DFT results

hexagonal La2O3 (space group P-3m1), Ge on La's site next to Si on La's site, charge 0, C1 but nearly Cs symmetry, atom: the defect's Si, with 4 O as neighbours by DFT (r2SCAN) => single-atom (Einstein) wavenumber (stiffest axis, with all other atoms held) 659 cm-1, single-atom (Einstein) wavenumber (middle axis, with all other atoms held) 619 cm-1, single-atom (Einstein) wavenumber (softest axis, with all other atoms held) 581 cm-1
4H-carborundum, F_{C}-Sc_{Si} associate, 4H polytype, charge +1, Cs symmetry, atom: the defect's F, with 2 Si and 1 Sc as neighbours by HSE06 at r²SCAN's lattice => single-atom (Einstein) wavenumber (stiffest axis, with all other atoms held) 405 cm-1
wurtzite aluminium nitride (space group P6₃mc, No. 186), Be_{Al}-Zr_{Al} associate, charge +1, C1 symmetry, atom: the defect's Be, with 3 N as neighbours by PBEsol at r²SCAN's lattice => single-atom (Einstein) wavenumber (stiffest axis, with all other atoms held) 675 cm-1
wurtzite gallium mononitride (space group P6₃mc, No. 186), B_{Ga}-O_{N} associate, charge +1, Cs symmetry, atom: the defect's B, with 3 N as neighbours by DFT (r2SCAN) => single-atom (Einstein) wavenumber (stiffest axis, with all other atoms held) 810 cm-1, single-atom (Einstein) wavenumber (middle axis, with all other atoms held) 791 cm-1, single-atom (Einstein) wavenumber (softest axis, with all other atoms held) 622 cm-1
Si2N2O (space group Cmc21), Al on Si's site next to Al on Si's site, charge 0, C1 symmetry, atom: the defect's Al, with 1 O and 3 N as neighbours by DFT (r2SCAN) (remark: a nearby empty level may soften the modes too much) => single-atom (Einstein) wavenumber (stiffest axis, with all other atoms held) 587 cm-1, single-atom (Einstein) wavenumber (middle axis, with all other atoms held) 492 cm-1, single-atom (Einstein) wavenumber (softest axis, with all other atoms held) 441 cm-1
beta-Si3N4 (space group P63/m), Ge on Si's site next to Mg on Si's site, charge -1, Cs symmetry, atom: the defect's Mg, with 4 N as neighbours by DFT (r2SCAN) => single-atom (Einstein) wavenumber (stiffest axis, with all other atoms held) 518 cm-1, single-atom (Einstein) wavenumber (middle axis, with all other atoms held) 473 cm-1, single-atom (Einstein) wavenumber (softest axis, with all other atoms held) 380 cm-1
diamond (carbon), O_{C}-Sn_{C} associate, charge 0, Cs symmetry, atom: the defect's O, with 2 C and 1 Sn as neighbours by HSE06 at r²SCAN's lattice => single-atom (Einstein) wavenumber (stiffest axis, with all other atoms held) 950 cm-1
zinc-blende AlAs (space group F-43m), Si on Al's site next to interstitial H, charge 0, C3v symmetry, atom: the defect's H, with 1 Si as neighbours by DFT (r2SCAN) => single-atom (Einstein) wavenumber (stiffest axis, with all other atoms held) 1771 cm-1, single-atom (Einstein) wavenumber (middle axis, with all other atoms held) 877 cm-1, single-atom (Einstein) wavenumber (softest axis, with all other atoms held) 876 cm-1